Calculated properties

formula & functional & remark & result \\
\hline
Si0.54Al0.26La0.2O0.641N0.753 glass & r2SCAN+rVV10 & a learned potential made the glass & gravimetric density 3.887 g/cm^3; E-modulus 144 GPa; average coordination number of the cations 4.70; average bond length d_avg 2.009 Å; energy of formation from the elements -2.15 eV per atom \\
Ge47Sb23Te12S18 glass & r2SCAN with HSE06's shift & a learned potential made the glass; this method failed a lab check: Tauc gap, between like materials & theoretical optical band gap (Tauc) 0.290 eV \\